Calculations on the etch step (*Ge)(*GeF)GeF2 + HCl(g) → (*Ge)GeClF2 + *GeHF (HCl breaking the Ge-Ge chain bond; once the site has reacted with 1 F2) on Ge(110), with one F on each top Ge atom (1.36 nm² cell) with HSE06-D3(BJ)//r2SCAN+rVV10 with a ωB97M-V cluster correction (remark: not checked against measurements) yield an adsorption energy E_ads before reaction (negative = exothermic) of -0.37 eV and an E_rxn (product minus isolated reactants) of -0.34 eV.